Calculated properties

[r²SCAN+rVV10] BaSrBiSb2 in Imm2, #44: ΔHf = -0.97 eV/atom
[r²SCAN+rVV10] Li2SiN2 in I-42d, #122: ΔHf = -1.11 eV/atom
[DFT-r2SCAN] BaTa2O6 (barium metatantalate) in Pbam, #55: ΔHf = -3.28 eV/atom
[DFT-r2SCAN] cubic diamond (carbon): ΔHf = 0.11 eV/atom; vs experimental value: formation enthalpy = 1.897 kJ/mol (diamond, 298 K, relative to graphite)